| Compound | Symmetry | Functional | States at the Fermi level [per eV per atom] |
|---|---|---|---|
| CaMn2Ge2 | I4/mmm | r²SCAN | 0.25 |
| CrFe3Ni12 | P4/mmm | r²SCAN | 0.70 |